First-principles data

Task: estimate the r²SCAN on HSE06 geometries result for Se on O's site in alpha-quartz SiO2 (P3221) (charge -1, spin 1/2, about C1 symmetry, nucleus: Se with 2 Si at 2.15 to 2.43 Å, part of the defect, 2.43 Å from the atom with the most spin) (remark: this charge is never the stable one; the isotropic part lacks core polarization; in a test radical the isotropic part was over 25% off the all-electron value).
Answer: isotropic ⁷⁷Se hyperfine coupling constant 243 MHz and anisotropic ⁷⁷Se hyperfine coupling constant b (A∥ = a + 2b) 119 MHz